Simulation summary

P at the Σ9 (221)[1-10] symmetric tilt grain boundary in fcc Rh, 1.15 solute atoms per nm² | r2SCAN (remark: this method missed its lab check) | solute segregation energy from its most stable site in bulk Rh to the most favourable segregation site (negative for exothermic segregation) -1.75 eV